Calculated properties

Compound & Case & Theory & Remark & Result \\
\hline
a shorted capacitor of wurtzite Al0.67Sc0.33N (0001) between Al(111) electrodes & 8 cation planes thick, ordered alloy with zigzag chains of the rarer cation, fcc Al strained to fit the film, abrupt single-domain model, polarized from bottom to top, with one N vacancy in the layer of cation plane 4 from the bottom, one per 55 Å², neutral cell & PBEsol with a finer k-mesh on r²SCAN+rVV10 geometries & not checked against measurements; an electrode reconstructed & vacancy formation energy (relative to N2 at 0 K, uncorrected) 4.49 eV \\
a shorted capacitor of wurtzite AlN (0001) between W(110) electrodes & 8 cation planes thick, bcc W strained to fit the film, abrupt single-domain model, polarized from bottom to top, with one N vacancy in the layer of cation plane 5 from the bottom, one per 42 Å², neutral cell & RPBE on r²SCAN+rVV10 geometries & not checked against measurements & vacancy formation energy (relative to N2 at 0 K, uncorrected) 4.80 eV \\
short-circuited Ru(0001)/Pca2_1-ZrO2(111)/Ru(0001) heterostructure & 6 cation planes thick, hcp Ru strained to fit the film, abrupt single-domain model, polarization counted from cubic fluorite, polarized from bottom to top, with one O vacancy just under cation plane 2 from the bottom (by its place in the cubic fluorite), on a site that is fourfold in the bulk, one per 46 Å², neutral cell & r²SCAN+rVV10 & not checked against measurements; includes a local reversal of the film's polarization; the defect may be spread over several sites & vacancy formation energy (relative to O2 at 0 K, uncorrected) 5.45 eV \\
a shorted capacitor of polar (Pca21) Hf0.5Zr0.5O2 (111) between Ir(111) electrodes & 6 cation planes thick, ordered alloy, fcc Ir strained to fit the film, abrupt single-domain model, polarization counted from cubic fluorite, polarized from bottom to top, with one O vacancy just under cation plane 2 from the bottom (by its place in the cubic fluorite), on a site that is threefold in the bulk, one per 45 Å², neutral cell & LDA on r²SCAN+rVV10 geometries & not checked against measurements; includes a local reversal of the film's polarization; the defect may be spread over several sites & vacancy formation energy (relative to O2 at 0 K, uncorrected) 4.68 eV \\